Within r2SCAN+rVV10, the etch step (*O)2SiF2 + MeOH(g) → (*O)SiF2(OCH3) + *OH (MeOH breaking the Si-O back bond; once the site has reacted with 1 HF) on amorphous SiO₂ with a surface OH concentration of 4.1 × 10¹⁴ cm⁻² (at the Si that starts bonded to F at 1.57, F at 1.58, O at 1.59 and O at 1.61 Å, whose 1.61 Å bond breaks, 1.45 nm² cell) (remark: one patch of a glass that a learned potential made; one site of one small amorphous model; the surface is metastable, as it has a lower form) is found to have a pre-reaction highest occupied energy level of the slab with respect to vacuum of -8.03 eV, a slab LUMO energy vs. vacuum before the reaction step of -1.70 eV and a transition-state shift in the cell's outward dipole moment, referenced to the surface before the step of 0.11 e Å.
Within r2SCAN+rVV10, the reaction MeOH → OMe* + H* (dissociative adsorption) on bare β-Si3N4(0001) (1.50 nm² cell) is found to have a vacuum-aligned highest occupied eigenvalue of the initial slab of -6.21 eV, an energy of the slab's lowest unoccupied state relative to the vacuum level before reaction of -3.34 eV and a change in the cell's outward dipole (with the products adsorbed, from the surface before the step) of 0.22 e Å.
Within HSE06//r2SCAN+rVV10, H/Si(100), coverage 13.5 H nm⁻², adsorbed on the clean p(2×2) buckled-dimer reconstruction (1.18 nm² cell) (remark: a rebuilt layer, which a real surface needn't reach; r2SCAN+rVV10 missed its lab check on level shifts) is found to have a HOMO level of the slab relative to vacuum of -5.55 eV and a lowest empty electronic level of the slab, measured from vacuum of -3.50 eV.
initially bare monoclinic HfO2(-111), after adsorbing 6.9 HCl per nm² (1.31 nm² cell) was studied in HSE06//r2SCAN+rVV10 (remark: a rebuilt layer, which a real surface needn't reach), where its HOMO level of the slab relative to vacuum equals -8.60 eV and its lowest empty electronic level of the slab, measured from vacuum equals -3.65 eV.
Within r2SCAN+rVV10, the etch step (*Si)SiH3 + H(g) → *Si• + SiH4(g) (H• breaking the last Si-Si back bond; once the site has reacted with 2 H2) on dimerized Si₀.₅Ge₀.₅(100)-(2×1) with all dimer atoms singly capped by hydrogen (at a site with one Si that starts bonded to H at 1.48, H at 1.49, H at 1.49 and Si at 2.35 Å, whose 2.35 Å bond breaks, 1.22 nm² cell) (remark: its k-points omit Γ, so the gap may be too wide; one random arrangement of the alloy) is found to have a pre-reaction highest occupied energy level of the slab with respect to vacuum of -5.10 eV and a slab LUMO energy vs. vacuum before the reaction step of -3.30 eV.